DFT results

Ni_2 adsorbed on C54-phase TiSi2(001), clean surface, lowest-energy isomer located, incl. any surface reaction by RPBE (remark: the same calculation in r2SCAN+rVV10 missed its lab check; may include a change of the surface itself; it reacts with the surface, and a lower structure may well be missing; the thin slab distorts; the surface is metastable, as it has a lower form) => binding energy per atom against isolated adatoms (positive if bound) 0.08 eV
a 4-atom Sn cluster on TiN(111), with a full layer of O in the places of the next N, lowest form found, unreacted with the surface by r²SCAN+rVV10 (remark: this method missed its lab check; an idealized termination) => binding energy per atom against isolated adatoms (positive if bound) -0.02 eV, energy to detach one atom as an isolated adatom 0.74 eV, binding energy per atom against free atoms (positive if bound) 2.96 eV, energy to split into adsorbed clusters of 2 and 2 atoms 1.44 eV